RhCu$_2$Al$_4$ (space group No. 65)
functional: rSCAN
remark: doubtful: it includes the strain energy of another functional's geometry
energy of formation: -0.5 eV per atom

Pt$_4$Ni$_3$PdSi$_4$ (space group No. 121)
functional: WC
remark: doubtful: it includes the strain energy of another functional's geometry
energy of formation: -0.7 eV per atom

MgSe (space group No. 129)
functional: MS1
computed band gap: 2.9 eV
measured: MgSe (zinc blende, F-43m): band gap = 4.05 eV (300 K)

TaZr$_3$C$_2$N$_2$ (space group No. 187)
functional: SCAN
remark: doubtful: it includes the strain energy of another functional's geometry
energy of formation: -1.3 eV per atom